DFT-LDA gives ScAl3O6 in P-3m1 (-2% biaxial strain parallel to (0001)) a calculated lowest direct bandgap of 4.403 eV.
AM05 gives InGa4 in P4/nbm an electronic DOS in a window of about ±0.2 eV centered on the Fermi energy of 0.378 states/eV per atom.